formula & symmetry & method & result \\
\hline
LiPaI4 & C2/m & r2SCAN+rVV10 shifted to the HSE06 gap & long-wavelength limit of the optical refractive index n_∞ 2.39; high-frequency dielectric constant 5.72; refractive index at a wavelength of 589 nm 2.31; double refraction at long wavelengths 0.557; Δn at 589 nm 0.117; lowest photon energy with direct absorption coefficient α_dir ≥ 1 μm⁻¹ 0.91 eV \\
Ni2IrZn & Cm & DFT (r2SCAN) & calculated band gap with SOC 0.00 eV \\
C13H9NO5 & P-1 & r2SCAN+rVV10 shifted to the HSE06 gap & 589 nm refractive index along an indicatrix axis inclined at 31° to a 1.53; index of refraction at 589 nm along a principal axis tilted 42° from b 1.92; refractive index at 47° from [001] at a wavelength of 589 nm 2.17 \\
CaMg2MnH8 & P-3m1 & DFT (r2SCAN) & spacing between the uppermost valence band and the next one of like spin 0.22 eV \\
antiperovskite Ca3GeN & - & DFT (r2SCAN) & ħω_p 2.92 eV; r.m.s. Fermi speed 3.50 ×10⁵ m/s; ρλ 22.0 ×10⁻¹⁶ Ω m²; transport spin polarization P_t -30 % \\
Sr3C3H2 & Cmcm & r2SCAN shifted to the HSE06 gap & calculated absorption onset energy minus bandgap 0.44 eV; lowest photon energy with direct absorption coefficient α_dir ≥ 10 μm⁻¹ 2.29 eV; ideal solar cell efficiency η (thickness L = 0.5 μm, direct absorption) 16.8 % \\
CdPdF4 & I4/mcm & DFT (r2SCAN) & calculated min. direct gap 1.45 eV \\
Rb3KMg2Cl8 & P-3m1 & r2SCAN+rVV10 shifted to the HSE06 gap & long-wavelength limit of the optical refractive index n_∞ 1.55; high-frequency dielectric constant 2.40; refractive index at a wavelength of 589 nm 1.57; double refraction at long wavelengths 0.022; Δn at 589 nm 0.023; reciprocal dispersive power 50 \\
Y4GeAs2 & I-42d & DFT (r2SCAN) & average QTAIM charge of Y 1.57 e; average QTAIM charge of Ge -2.23 e; average QTAIM charge of As -2.02 e \\
Sr3Au2Bi2 & C2/m & r2SCAN+rVV10 & modulus of elasticity in shear 20.5 GPa; elastic modulus 52.9 GPa; negative ratio of transverse to axial strain 0.29; crystal density 8.21 g cm⁻³; bulk modulus 41.3 GPa; universal anisotropic index 0.47 \\
Y3FeO6 & Cmc21 & r2SCAN+U shifted to the HSE06 gap & long-wavelength limit of the optical refractive index n_∞ 1.96; high-frequency dielectric constant 3.84; refractive index at a wavelength of 589 nm 2.00; double refraction at long wavelengths 0.040; Δn at 589 nm 0.044; reciprocal dispersive power 35 \\
BaYZn3GaO7 & P63mc & GW (G₀W₀@r2SCAN) & calculated min. direct gap 4.65 eV; quasiparticle weight at the valence band maximum 0.77; Z(CBM) 0.84; calculated band gap with SOC 4.64 eV; calculated spin-orbit-corrected direct band-gap energy 4.64 eV \\